Simulation summary

- non-crystalline Fe-B-W (20 at.% B and 8 at.% W, balance Fe): r2SCAN (remark: a learned potential made the glass; this method failed its lab check) κ_L(300 K) 0.74 W/m-K
- glassy lead tellurium oxide (Pb0.48Te0.52O1.52): r²SCAN+rVV10 (remark: a learned potential made the glass; this method failed its lab check; its conductivities tend to be low) Allen–Feldman thermal conductivity κ_AF at 300 K 0.349 W/m-K, thermal diffusivity at 300 K 0.191 mm²/s